Calculated properties

| Compound | Symmetry | System | Method | Remark | Isotropic ²⁷Al hyperfine coupling a [MHz] | Axial ²⁷Al hyperfine coupling b (A∥ = a + 2b) [MHz] |
|---|---|---|---|---|---|---|
| wurtzite AlN | P63mc | N on Al's site, charge +3, spin 1/2, about Cs symmetry, nucleus: Al with 4 N at 1.87 to 1.91 Å, 1.91 Å from the atom with the most spin | r2SCAN on HSE06 geometries | the isotropic part lacks core polarization | -26.1 | 1.29 |
| alpha-Al2O3 | - | N dopant on an O site, charge +2, spin 1/2, about C1 symmetry, nucleus: Al with 5 O at 1.85 to 1.99 Å and 1 N at 1.96 Å, 1.96 Å from the atom with the most spin | HSE06 hybrid DFT | the isotropic part lacks core polarization | -20.0 | 0.55 |